Simulation summary

Formula  Case  Method  Remark  Result
amorphous HfO2 with 6.7 OH per nm²  reaction Hf(OtBu)4 → Hf(OtBu)3* + OtBu* (Hf(OtBu)4 = tetrakis(tert-butoxo)hafnium), 2.39 nm² cell, gas at 10 Pa  transition-state theory on rev-vdW-DF2//r2SCAN+rVV10  this method missed its lab check on sticking probabilities; a higher saddle may lie on the way; an approximate top, which may be no true saddle; one patch of a glass that a learned potential made; with estimated vibrations  log10 of the rate constant of the reaction from the adsorbed state in s⁻¹ (250 °C) 3.1
clean (100)-oriented TiN surface  reaction WF6 → WF6* (between the inhibitors) at a full inhibitor layer of acetylacetone (enol) (bound by Hacac → C5H7O2* + ½ H2; 3.4 per nm²), less one molecule per cell,, A = 1.78 nm², P = 10 Pa  transition-state theory on rev-vdW-DF2//r2SCAN+rVV10  not checked against measurements; from a constrained structure, not a true saddle; its electronic state is in doubt; the adsorbed precursor is ionized, so this holds only at about one per cell; the top may be a constrained point on the way into the layer; with estimated vibrations  log10 of the rate constant of the reaction from the adsorbed state in s⁻¹ (400 °C) 8.3
β-Si₃N₄(0001) with 6.0 OH/nm² and 6.0 NH/nm²  reaction MoO2Br2 → MoO2Br2(HO)* (in which the surface's Si-O bond parts, with what it took from the surface in brackets), A = 1.50 nm², P = 10 Pa  transition-state theory on rev-vdW-DF2//r2SCAN+rVV10  this method missed its lab check on sticking probabilities; the slab has a lower form; with estimated vibrations  log10 of the rate constant of the reaction from the adsorbed state in s⁻¹ (250 °C) -0.5
OH-terminated amorphous Al₂O₃ (7.2 OH nm⁻²)  reaction O-H* + Ru(EtCp)2 → O-Ru(EtCp)* + EtCpH (Ru(EtCp)2 = bis(ethylcyclopentadienyl)ruthenium) at a full inhibitor layer of aniline (bound by aniline + OH* → C6H6N* + H2O; 4.5 per nm²), less one molecule per cell,, A = 1.11 nm², P = 10 Pa  transition-state theory on optB88-vdW//r2SCAN+rVV10  not checked against measurements; a surface atom is drawn up, over an unknown barrier; crowded by its periodic images; from a constrained structure, not a true saddle; one patch of a glass that a learned potential made; the slab has a lower form; with estimated vibrations  log10 of the rate constant of the reaction from the adsorbed state in s⁻¹ (250 °C) -30.4
methylated a-SiO₂ (SiOCH model) with 2.8 Si-CH₃ and 1.4 OH per nm²  reaction [C7H5O2]* + Ru(tmm)(CO)3 → [C7H5O2]Ru(tmm)(CO)2* + CO (Ru(tmm)(CO)3 = tricarbonyl(trimethylenemethane)ruthenium) at a full inhibitor layer of benzoic acid (bound by PhCOOH + OH* → C7H5O2* + H2O; 0.7 per nm²), A = 1.45 nm², P = 10 Pa  transition-state theory on HSE06-D3(BJ)//r2SCAN+rVV10  not checked against measurements; an unconfirmed saddle; one patch of a glass that a learned potential made; the slab may have a lower form; with estimated vibrations  log10 of the rate constant of the reaction from the adsorbed state in s⁻¹ (250 °C) -5.5
clean Ru(0001)  reaction [C6H15O3Si]* + Ru(chd)(CO)3 → [C6H15O3Si]Ru(chd)(CO)2* + CO (Ru(chd)(CO)3 = tricarbonyl(1,3-cyclohexadiene)ruthenium) at a full inhibitor layer of trimethoxy(propyl)silane (bound by Si(nPr)(OMe)3 → SiC6H15O3* + ½ H2; 1.9 per nm²), A = 1.57 nm², P = 10 Pa  transition-state theory on optB88-vdW//r2SCAN+rVV10  not checked against measurements; with estimated vibrations  log10 of the rate constant of the reaction from the adsorbed state in s⁻¹ (250 °C) -7.5
clean W(110)  reaction [C5H7O2]* + MoCp2H2 → H* + [C5H7O2]MoH(C5H5)2* (MoCp2H2 = bis(cyclopentadienyl)dihydridomolybdenum) at a full inhibitor layer of acetylacetone (enol) (bound by Hacac → C5H7O2* + ½ H2; 2.7 per nm²), A = 1.48 nm², P = 10 Pa  transition-state theory on rev-vdW-DF2//r2SCAN+rVV10  not checked against measurements; from a constrained structure, not a true saddle; with estimated vibrations  log10 of the rate constant of the reaction from the adsorbed state in s⁻¹ (250 °C) -41.0
bare Mo(110)  reaction [C5H14NSi]* + Mo(NMe2)4 → NMe2* + [C5H14NSi]Mo(NMe2)3* (Mo(NMe2)4 = tetrakis(dimethylamido)molybdenum) at a full inhibitor layer of (dimethylamino)trimethylsilane (bound by SiMe3(NMe2) → SiC5H14N* + ½ H2; 2.0 per nm²), 1.54 nm² cell, gas at 10 Pa  transition-state theory on optB88-vdW//r2SCAN+rVV10  not checked against measurements; an unconfirmed saddle; with estimated vibrations  log10 of the rate constant of the reaction from the adsorbed state in s⁻¹ (250 °C) -9.4